First-principles data

Within rev-vdW-DF2, Rh(CH3)(PF3)2* on Rh(111) is found to have a minimum Rh-Rh bond length between adsorbate and surface of 2.50 angstrom, a shortest interfacial P–Rh bond, adsorbate P to surface Rh of 2.19 angstrom, an intramolecular Rh–C bond length of the adsorbed species of 2.08 angstrom, a largest Rh-P bond length inside the adsorbate of 2.57 angstrom and a largest F-P bond length inside the adsorbate of 1.62 angstrom.